rev-vdW-DF2 gives NH₂NH on EtCp-precovered Rh(211) (1.7 EtCp/nm²) (supercell area of 1.78 nm²) a shortest bond from adsorbate N to surface Rh of 2.05 Å, a N-H bond length within the adsorbate of 1.03 Å and a N-N bond length within the adsorbate of 1.43 Å.

BEEF-vdW on rescaled rev-vdW-DF2 geometries gives subsurface interstitial C in stepped Ru(101̄5) (energetically most favourable site up to 2.15 Å into the slab, at 1.0 C atoms per square nanometre) (remark: the same calculation in rev-vdW-DF2 missed its lab check on pure metals) an absorption energy (C taken from gaseous CH4 minus 2 H2, negative if exothermic) of 1.91 eV and an energy relative to C on the surface of 0.72 eV.

r²SCAN gives Cd_Sn in cassiterite (stannic oxide) (N↑ − N↓ equivalent to 1 μB at q = -1 and 0 μB at q = -2) (remark: such energies were too low in their lab check) a vertical emission energy if radiative (electron capture at charge -1) of 0.36 eV, a vertical photoionization energy (electron release from charge -2) of 1.45 eV, a vertical emission energy if radiative (hole capture at charge -2) of 0.33 eV and a vertical photoionization energy (hole release from charge -1) of 1.41 eV.

r²SCAN predicts that Ni₂Al₃ (P3̄m1) (D5₁₃ lattice, sheared in [1̄21̄0] on (0001) with the cell free to relax all other stresses) (remark: the indices depend on the axes' setting, which may be turned 180° about c from the usual one) has a distance between the Al-Al neighbours that the load stretches most (at 0% shear strain) of 2.723 Å, a distance between the Al-Al neighbours that the load stretches most (at 1.4% shear strain) of 2.741 Å, a distance between the Al-Al neighbours that the load stretches most (at 3.5% shear strain) of 2.769 Å, a distance between the Al-Al neighbours that the load stretches most (at 7% shear strain) of 2.822 Å, a distance between the Al-Al neighbours that the load stretches most (at 10.5% shear strain) of 2.883 Å and a distance between the Al-Al neighbours that the load stretches most (at 14% shear strain) of 2.958 Å.